formula; space group; system; theory; remark; result
hexagonal Zr2Au2GaAl; P-6m2, hexagonal; -; LAK; -; density of states N(E) averaged over approximately E_F ± 0.2 eV 0.711 states/eV per atom
tetragonal ZnSiN2 (zinc silicon nitride); I-42d, tetragonal; -; LDA; -; effective mass of electrons 0.36 m_e
orthorhombic ZnSnPAs; I2_12_12_1, orthorhombic; -; r2SCAN; -; effective mass of electrons 0.06 m_e
monoclinic KSbTe2; C2/c, monoclinic; -; BEEF-vdW; -; calculated lowest direct band-gap energy E_dir 1.158 eV
tetragonal Cu2GaScTe4; I-4, tetragonal; -; PBEsol; -; effective mass of electrons 0.56 m_e
trigonal RhNi2Al3; P-3m1, trigonal; -; r2SCAN; -; room-temperature resistivity 11 μΩ cm
orthorhombic MnInNO; Pmc2_1, orthorhombic; -; HSE06; not the ground state; "density of states N(E) averaged over approximately E_F ± 0.2 eV 0.045 states/eV per atom; spin polarisation of the electronic states near the Fermi level 85.60 %; maximum spin magnetic moment on a single atom 4.258 Bohr magnetons"
orthorhombic Ag10PtAu; Fmmm, orthorhombic; (100) in-plane biaxial strain of +3%, no out-of-plane cell relaxation; EAM (force field); without LO-TO splitting; highest phonon wavenumber at q = 0 (without LO–TO splitting) 166 1/cm
orthorhombic Zr3MoPt2Si3; Amm2, orthorhombic; -; HSE06; -; density of states N(E) averaged over approximately E_F ± 0.2 eV 0.119 states/eV per atom
orthorhombic CaRh2Sn2; Fmmm, orthorhombic; -; r2SCAN; -; "unit-cell edge length a 6.180 Å; cell length b 6.186 Å; lattice parameter c 11.34 Å; D_calc 7.408 g cm⁻³; nearest-neighbor distance averaged over all atoms 2.751 Å; average distance from Ca to its 16 nearest neighbors 3.498 Å"
cubic Mn2CoGe; F-43m, cubic; -2% (001) biaxial strain; HSE06; "doubtful: the run may have ended in a false, metastable or unconverged electronic or spin state; without LO-TO splitting"; highest phonon wavenumber at q = 0 (without LO–TO splitting) 276 1/cm
cubic CoNi7; Fm-3m, cubic; -; PBEsol; -; total magnetic moment per atom 0.7 Bohr magnetons per atom